formula; space group; functional; remark; highest phonon wavenumber at q = 0 (without LO–TO splitting) [cm^-1]
AgCuCl2; R-3m; PET-MAD-S 1.6 (machine-learned potential); without LO-TO splitting; 223